Calculated properties

compound  space group  functional  result
Ga5AlAs6  R3, rhombohedral  DFT (PBE)  elastic constant C13 24.79 GPa; elastic constant C33 139.1 GPa; elastic constant C44 32.83 GPa; ν (Hill average) 0.235; empirically estimated Vickers hardness 6.024 GPa; vL (polycrystal) 4.883 km/s
MoTaSi2  R-3m, rhombohedral  DFT (PBE)  elastic constant C13 154.9 GPa; elastic constant C33 179.8 GPa; elastic constant C44 112.4 GPa; free-carrier plasma energy averaged over all directions 5.029 eV; basal-plane Drude plasma energy ħω_p 5.006 eV; ħω_p,c 5.074 eV
Li2Zn  P6/mmm, hexagonal  DFT (r2SCAN)  elastic constant C13 8.39 GPa; elastic constant C33 97.10 GPa; elastic constant C44 9.84 GPa; ν (Hill average) 0.253; vL (polycrystal) 4.435 km/s; isotropic aggregate VS 2.550 km/s
InS  P-6m2, hexagonal  PBE+D3(BJ)  elastic constant C13 13.57 GPa; elastic constant C33 34.16 GPa; elastic constant C44 11.09 GPa; ν (Hill average) 0.264
ordered Cd0.5Hg0.5Te  P4/mmm, tetragonal  DFT (PBEsol)  elastic constant C13 34.56 GPa; elastic constant C33 104.5 GPa; elastic constant C44 16.12 GPa; ν (Hill average) 0.329; vL (polycrystal) 3.177 km/s; isotropic aggregate VS 1.604 km/s
SnCuO2  P4mm, tetragonal  PBE+D3(BJ)  elastic constant C13 26.70 GPa; elastic constant C33 14.04 GPa; elastic constant C44 4.27 GPa; ν (Hill average) 0.313
InScAl2N4  P3m1  DFT (PBE)  elastic constant C13 101.3 GPa; elastic constant C33 267.8 GPa; elastic constant C44 60.60 GPa; ν (Hill average) 0.303; vL (polycrystal) 7.578 km/s; isotropic aggregate VS 4.032 km/s
HfSi5N8  R-3m, rhombohedral  DFT (PBEsol)  elastic constant C13 119.6 GPa; elastic constant C33 538.1 GPa; elastic constant C44 180.4 GPa; ν (Hill average) 0.212; vL (polycrystal) 9.695 km/s; isotropic aggregate VS 5.863 km/s